Q: What does r2SCAN meta-GGA give for Ga₇Nd₂ (No. 225)?
A: The formation energy is -0.48 eV/atom.

Q: What does HSE06 hybrid DFT give for Cu2CdSnTeS3 (Cm)?
A: The formation energy is -0.46 eV/atom.

Q: What does r2SCAN+rVV10 give for rock-salt yttrium antimonide?
A: The formation energy is -1.41 eV/atom.
As measured, it has a formation enthalpy of -53 kcal/mol (NaCl type).

Q: What does r2SCAN meta-GGA give for Co₂Pd (No. 62)?
A: The formation energy is 0.05 eV/atom.

Q: What does r2SCAN+U give for Al2Mo3O12 (Pbcn)?
A: The formation energy is -2.37 eV/atom.

Q: What does r2SCANh give for N₂WZn (No. 186)?
A: The formation energy is -0.43 eV/atom.

Task: estimate the r2SCAN meta-GGA result for barium monogermanide (No. 63).
Answer: formation energy -0.72 eV/atom

Task: estimate the r2SCAN meta-GGA result for Au₂Cd₃ (No. 139).
Answer: formation energy -0.17 eV/atom

Task: estimate the r2SCAN meta-GGA result for PtAu3Ga2 (P4/mmm).
Answer: formation energy -0.18 eV/atom

Task: estimate the r2SCAN+rVV10 result for CdClF (No. 166).
Answer: formation energy -1.98 eV/atom

Task: estimate the r2SCAN meta-GGA result for Mn₃Ni₁₂Ta (No. 229).
Answer: formation energy -0.23 eV/atom

Task: estimate the PBE0 result for CaNa₂O₁₂P₄ (No. 125).
Answer: formation energy -2.48 eV/atom

Task: estimate the r2SCAN meta-GGA result for Al₂B₂Rh₃ (No. 65).
Answer: formation energy -0.57 eV/atom

Q: What does r2SCAN meta-GGA give for MgN₂Zr (No. 141)?
A: The formation energy is -1.62 eV/atom.

Task: estimate the r2SCAN meta-GGA result for C₂HfTi (No. 166).
Answer: formation energy -0.99 eV/atom

Task: estimate the r2SCAN+rVV10 result for PbSc₂Te (No. 166).
Answer: formation energy -0.95 eV/atom

Q: What does r2SCAN0 give for Nd₄O₉Sr₃ (No. 9)?
A: The formation energy is -3.38 eV/atom.

Task: estimate the r2SCAN meta-GGA result for Ba₂O₁₃Y₂Zn₈ (No. 8).
Answer: formation energy -2.24 eV/atom

Q: What does r2SCAN+rVV10 give for stannite-type Cu₂GeTe₄Zn (treated as non-magnetic)?
A: The formation energy is -0.20 eV/atom.

Q: What does r2SCAN+rVV10 give for AsGa₂Ta₅ (No. 69)?
A: The formation energy is -0.41 eV/atom.

Q: What does r2SCAN meta-GGA give for Al₉Mn₃Sr (No. 12)?
A: The formation energy is -0.24 eV/atom.

Task: estimate the r2SCAN meta-GGA result for Be₄SeTe₃ (No. 115).
Answer: formation energy -0.56 eV/atom

Q: What does r2SCAN meta-GGA give for Cd2Ge3O8 (C2/m)?
A: The formation energy is -1.69 eV/atom.

Q: What does r2SCAN meta-GGA give for Al23B50 (P-1)?
A: The formation energy is -0.07 eV/atom.